Calculated properties

r2SCAN run on 4H-SiC (space group P63mc), Al on Si's site next to a vacancy of Si, on the hexagonal site of Si and the quasi-cubic site of Si, net spin 2 μB at charge -1 and 3 μB at charge -2 (remark: the same atoms are lower as another defect; the spin is unsure; may be a broken-symmetry spin state; the pair isn't bound at some charges; this method missed its lab check) finished: trap level E_t − E_v (−2/−1) = 1.30 eV, trap depth E_c − E_t (−2/−1) = 1.31 eV
dielectric-dependent range-separated hybrid r2SCAN run on Cl adatom on a freestanding 2H-WSe2 monolayer (remark: a charge is only barely stable; such values missed their lab check) finished: trap level E_t − E_v (0/+1) = 0.12 eV, trap depth E_c − E_t (0/+1) = 2.45 eV, (+1/0) charge transition level relative to the vacuum level = -5.64 eV
DD-r2SCAN run on wurtzite AlN (space group P63mc), P on N's site, net spin 0 μB at charge +2 and 1 μB at charge +1, in a metastable form at charge +2 finished: trap level E_t − E_v (+1/+2) = 0.89 eV, trap depth E_c − E_t (+1/+2) = 5.76 eV
HSE06 run on tetragonal BaTiO3 (space group P4mm), Ge on Ti's site (remark: the perfect host is probably unstable at 0 K; the host's gap is unsure) finished: trap level E_t − E_v (0/+1) = 0.51 eV, trap depth E_c − E_t (0/+1) = 2.84 eV
DD-r2SCAN run on monoclinic HfO2 (space group P21/c), Ta on Hf's site next to interstitial H, net spin 1 μB at charge -1 and 2 μB at charge -2, in a metastable form at charge -1 (remark: the pair isn't bound at some charges) finished: trap level E_t − E_v (−2/−1) = 5.72 eV, trap depth E_c − E_t (−2/−1) = 0.86 eV
DD-r2SCAN run on C-type yttrium oxide, H_i defect, net magnetization 0 μB (q = +1), 1 μB (q = 0) (remark: one charge is never the lowest (negative U)) finished: trap level E_t − E_v (0/+1) = 5.82 eV, trap depth E_c − E_t (0/+1) = 0.99 eV
DD-RSH-CAM run on cubic lanthanum oxide, Ti_i defect (remark: a lower state may be missing; less sure for a partly filled d or f shell; r2SCAN misplaces the host's 4f levels; the host's gap may be too wide; this method missed its lab check) finished: trap level E_t − E_v (+3/+4) = 3.83 eV, trap depth E_c − E_t (+3/+4) = 2.38 eV, trap level E_t − E_v (+2/+3) = 4.51 eV, trap depth E_c − E_t (+2/+3) = 1.71 eV
DD-RSH-CAM run on tetragonal zirconia (space group P4_2/nmc, No. 137), La_Zr defect (remark: less sure for a partly filled d or f shell; this method missed its lab check) finished: trap level E_t − E_v (−1/+1) = 2.12 eV, trap depth E_c − E_t (−1/+1) = 4.52 eV
HSE06 run on zinc-blende ZnSe (space group F-43m, No. 216), Ti_Zn defect, net magnetization 0 μB (q = +2), 1 μB (q = +1) finished: trap level E_t − E_v (+1/+2) = 0.30 eV, trap depth E_c − E_t (+1/+2) = 2.12 eV
r2SCAN+rVV10 with HSE06 band edges run on rhombohedral antimony telluride (space group R-3m, No. 166), Pd_Sb defect (remark: an unsure finite-size correction; spin-orbit coupling matters here, and is left out; less sure for a partly filled d or f shell; a charge may not be stable; a lower state may be missing; this method missed its lab check) finished: trap level E_t − E_v (−3/−1) = 0.26 eV, trap depth E_c − E_t (−3/−1) = 0.17 eV
DD-RSH-CAM run on Aurivillius-phase strontium bismuth tantalate (space group Cmc2_1, No. 36), Ba_Bi defect (remark: this method missed its lab check) finished: trap level E_t − E_v (+2/+3) = 1.29 eV, trap depth E_c − E_t (+2/+3) = 3.14 eV, trap level E_t − E_v (−1/+2) = 1.59 eV, trap depth E_c − E_t (−1/+2) = 2.84 eV
HISS run on monoclinic IGZO (space group P2/m, No. 10), Al_Zn-V_In, cation-ordered model, 6-fold O-coordinated In site, mean neighbour distance 2.19 Å, spin moment 1 μB at charge +1 and 2 μB at charge 0, higher-energy local minimum at charge +1 (remark: the same atoms are lower as another defect; may be a broken-symmetry spin state; one charge is never the lowest (negative U); the spin is unsure; this method missed its lab check) finished: trap level E_t − E_v (0/+1) = 1.13 eV, trap depth E_c − E_t (0/+1) = 2.91 eV